First-principles data

At the HSE06 at r2SCAN's lattice level, a magnesium atom occupying an aluminum lattice site neighboring an interstitial hydrogen atom (Mg_Al–H_i) in wurtzite aluminum nitride (Cs geometry, charge q = 0) shows a H–N bond length at the defect of 1.030 Å and a d(H···N) from the defect H to the closest acceptor it faces of 2.171 Å.